Computed values

formula  system  method  vacuum-level shift ΔE_vac from the unmodified surface, with the slab-interior potential as reference [eV]
α-quartz SiO2(0001) with a geminal silanol density of 9.7 nm⁻², after 9.7 nm⁻² of surface OH was swapped for F  A = 1.44 nm² per surface cell  HSE06//r²SCAN+rVV10  0.98